Computed values

InAlO3 (C2/m) by r2SCAN -> magnetic moment per atom 0.0 Bohr magnetons per atom
TiRb₄O₄ (P4̄2₁c) by r2SCAN -> magnetic moment per atom 0.0 Bohr magnetons per atom